Crystal & Symmetry & Case & Method & Remark & Result \\
\hline
thallium(I) oxide & - & nanosheet, under an in-plane biaxial strain of +1.5% & PBE+SOC & - & energy difference ΔE with respect to the unstrained lattice 2.079 meV atom⁻¹; average in-plane stress σ2D (+ tensile, − compressive) 0.562 N/m \\
ordered Cd₀.₂₅Hg₀.₇₅Te & P4̄3m & - & Stillinger-Weber (force field) & - & isotropic shear modulus μ (Hill approximation) 15.72 GPa; Hill-averaged Young's modulus 41.96 GPa; c11 58.21 GPa; c12 34.47 GPa; c44 18.96 GPa; Poisson's ratio (Hill) 0.335 \\
ordered Sn₀.₅Ge₂.₅N₄ & R3̄m & - & r2SCAN meta-GGA & - & calculated band gap Eg 1.96 eV \\
SnPtS2Se2 & C2/m & - & vdW-DF-C09 & - & volume 21.5 Å³ per atom \\
SnZrSr₂O₆ & I4/m & ε_biax = +2.25% in the (001) plane, all other strains zero & rSCAN & - & conduction-band effective mass 0.50 mₑ \\
Ge₂As₂STe₄ & R3m & (0001) biaxial strain, ε = -1% & HSE06 hybrid DFT & - & calculated band gap Eg 0.45 eV \\
PbK₄CTe & R3m & - & PBE+D3(BJ) & - & volume 40.2 Å³ per atom \\
LuYO₃ & R3̄c & - & HSE06+D3(BJ)-ATM & - & calculated smallest direct gap 4.925 eV \\
AgAl & P-6m2 & +2.4% biaxial strain in the (0001) plane & GGA-PBEsol & - & calculated band gap Eg 0.00 eV \\
ordered YBiSe₁.₅Te₁.₅ & Cm & (100) biaxial strain, ε = -3% & r2SCAN+D3(BJ) & - & first-shell Te bond distance (max.) 3.236 Å; ε⊥ (normal to the (100) plane) 2.193 % \\
ordered Mg₀.₄Zn₀.₆O & R3̄m & uniaxial strain ∥ [112̄0]: +2%, transverse dimensions constant & PET-OMAD-S (machine-learned potential) & - & energy difference ΔE with respect to the unstrained lattice 3.432 meV atom⁻¹; stress along the uniaxial loading direction (positive for tension) 5.511 GPa \\
TaWNb₂O₈ & Pmmm & - & r2SCAN meta-GGA & - & DOS within ~0.4 eV of EF 0.421 states/eV per atom \\
ordered NbAs₀.₂₅P₀.₇₅ & Pmm2 & (001) biaxial strain, ε = -1% & SCAN & - & DOS within ~0.2 eV of EF 0.135 states/eV per atom \\
AlSc₃O₆ & Cm & +1.6% uniaxial deformation along [010] & GGA-PBE & doubtful & directionally averaged hole effective mass (harmonic mean) 1.380 mₑ \\
HfSn₂GeN₄ & Cm & strained +1.2% in shear between [100] and [010] & GGA-PBE & - & calculated band gap Eg 1.33 eV \\
ScBN₂ & P6̄2m & in the AlBN₂ lattice & rev-vdW-DF2 & - & average distance from each atom to its closest neighbor 1.529 Å; mean distance d_avg of the 3 nearest atoms from the Sc site 1.888 Å \\